formula & space group & method & K_0 [GPa] \\
\hline
Pd7Al & Fm-3m, #225 & PET-MAD-S 1.6 (machine-learned potential) & 170 \\